Calculated properties

Ta4Mo (I4/mmm) | r²SCAN | minimum tantalum–molybdenum bond distance d_min 2.79 Å | first-neighbor distance r(Ta–Ta) 2.84 Å